{"compound": "Ag2TeS2Se", "space_group": "Cmc21", "method": "PET-OMAD-S (machine-learned potential)", "lowest optical phonon at the zone centre (negative if imaginary) [cm⁻¹]": 27.83}
{"compound": "Cu2Ti", "space_group": "P63/mmc", "method": "PET-OMat-S (machine-learned potential)", "lowest optical phonon at the zone centre (negative if imaginary) [cm⁻¹]": 79.66}